First-principles data

Calculations on the reaction O-Sb(OEt)2* + H2S → O-Sb(OEt)(SH)* + EtOH (co-reactant's ligand exchange; following O-H* + Sb(OEt)3 → O-Sb(OEt)2* + EtOH; the grafted Sb is bonded to one O of the surface) on α-cristobalite SiO2(101) with 4.9 single silanols per nm² (1.63 nm² cell) with transition-state theory on ωB97M-V//r2SCAN+rVV10 (remark: r2SCAN+rVV10 missed its lab check on barriers) yield a common logarithm of the rate constant in s⁻¹ for the adsorbed reactant to cross the barrier at 300 °C of 6.8 and a common logarithm of the rate constant in s⁻¹ for the adsorbed reactant to cross the barrier at 400 °C of 7.4.
Calculations on the etch step (*N)2(*NH)SiF + HF(g) → (*N)2SiF2···*NH2 (HF adding across the Si-N back bond (to *NH)) on (0001)-oriented β-Si3N4 covered by OH and NH species at respective areal densities of 6.0 and 6.0 per nm² (in-plane cell area of 1.50 nm²) with transition-state theory on rev-vdW-DF2//r2SCAN+rVV10 (remark: r2SCAN+rVV10 missed its lab check on barriers; the surface is metastable, as it has a lower form) yield a log10 of the rate constant in s⁻¹ for passage from the adsorbed state through the TS at 25 °C of -9.5, a log10 of the rate constant in s⁻¹ for passage from the adsorbed state through the TS at 250 °C of -0.1 and a log10 of the rate constant in s⁻¹ for passage from the adsorbed state through the TS at 600 °C of 4.8.